Simulation summary

Compound & Space group & System & Method & Result \\
\hline
rhombohedral RuFeRb₂O₆ & R3m, no. 160 & - & PBEsol+DMFT & largest screened d-shell local moment in the paramagnetic phase 1.678 μ_B; maximum short-time (τ = 0) d-shell moment 2.281 μ_B \\
trigonal RuPbTeO₆ & P312, no. 149 & at 2.5 GPa & PBEsol+DMFT & largest screened d-shell local moment in the paramagnetic phase 1.673 μ_B; maximum short-time (τ = 0) d-shell moment 2.043 μ_B \\
A15 AuV₃ & Pm3̄n, no. 223 & - & PBEsol+DMFT & largest screened d-shell local moment in the paramagnetic phase 0.532 μ_B; maximum short-time (τ = 0) d-shell moment 1.994 μ_B; mass enhancement factor 1.516 \\
monoclinic Ti₂ZrS₂Se₄ & C2, no. 5 & - & PBEsol+DMFT & largest screened d-shell local moment in the paramagnetic phase 0.042 μ_B; maximum short-time (τ = 0) d-shell moment 1.448 μ_B \\